First-principles data

Task: estimate the vdW-DF2 result for the Sn_Ge defect in BaNi2Ge (P6_3/mmc, #194) (1 of 8 replaced) (remark: doubtful: it includes the strain energy of another functional's geometry).
Answer: substitution energy 0.47 eV

Q: What does PBEsol give for RbNaHg2Br6 (R-3, #148)?
A: The ΔE_f is -1.07 eV/atom.

Task: estimate the PBEsol result for SrRh6GeAs3 (P-6m2).
Answer: near-Fermi-level density of states (DOS, window half-width ≈ 0.4 eV) 0.458 states/eV per atom

Task: estimate the LDA result for TiPdZn2 (F-43m).
Answer: near-Fermi-level density of states (DOS, window half-width ≈ 0.2 eV) 0.510 states/eV per atom and avg. Fermi velocity v_F 3.071 10⁵ m/s

Task: estimate the HSE06 result for an YNpSb2(110) slab (P4/mmm, #123) (6.1 Å slab).
Answer: net magnetization 0.99 μ_B/atom

Q: What does PBEsol give for a (001) slab of AlSn4 (thickness ≈ 13 Å, Pb substituted for the outermost Sn)?
A: The near-Fermi-level density of states (DOS, window half-width ≈ 0.2 eV) is 0.454 states/eV per atom.

Q: What does r2SCAN+D3(BJ)-ATM give for Ta substituting for Nb in Sr2NbN3 (C2/c) (1 in 4)?
A: The substitution energy is -0.39 eV.

Task: estimate the PET-OMAD-S (machine-learned potential) result for Ti8NbWN10 (Cmmm).
Answer: cell volume per atom 9.5 Å3/atom

Q: What does r2SCAN give for the Zn_Ga defect in BaGaBO3F2 (P6_3/m, #176) (1 of 6 replaced)?
A: The cell spin magnetic moment is 1 μ_B and the maximum spin magnetic moment on a single atom is 0.119 μ_B.

Q: What does PET-MAD-S 1.6 (machine-learned potential) give for the Sc_Zr defect (next to 6 S) in Zr3S3Se2Te (P3m1, #156) (1 of 12 replaced) (remark: doubtful: it includes the strain energy of another functional's geometry)?
A: The substitution energy is 0.44 eV.

Q: What does r2SCAN give for the (100) surface of CoPdAs6 (C2/m) (8.4 Å film)?
A: The E_vac − E_F is 4.76 eV.

Task: estimate the BLYP result for the Sn_Ni^× defect (next to 10 Ni and 2 Sn) in Ni5Sn (R32, #155) (cell size N_atoms = 24).
Answer: near-Fermi-level density of states (DOS, window half-width ≈ 0.4 eV) 1.223 states/eV per atom and maximum spin magnetic moment on a single atom 0.006 μ_B

Task: estimate the HISS+SOC result for the (010) surface of K3LaF6 (C2/m) (10.0 Å film).
Answer: theoretical min. direct gap 7.997 eV

Q: What does HSE06 give for a Rb2In2As2O(010) slab (C2/m, #12) (6.4 Å slab)?
A: The mean NN distance is 2.471 Å, the separation of the film's two opposite outermost atomic planes is 4.800 Å and the min. internuclear distance is 2.007 Å.

Task: estimate the PBEsol result for the Cd_Ge defect in C11b MoGe2 (1 of 18 replaced).
Answer: substitution energy 1.59 eV

Task: estimate the WC result for a (111) film of Ti3Ga (about 9 Å thick, with Al for the outermost Ga).
Answer: net magnetization 0.24 μ_B/atom